First-principles data

V_O defect in the interface region of Si4O5N2 on Si(001), 1.9 Å into the amorphous Si4O5N2 from interface 1, total charge 0, reaction: among the atoms of Si-Si + H2O, a step that breaks Si-Si and O-H and forms Si-H and Si-H / RPBE (remark: one path at one site in one model; a more direct path may be much lower; not checked against measurements) / apparent activation energy relative to the separated neutral site and gas-phase H2O 2.16 eV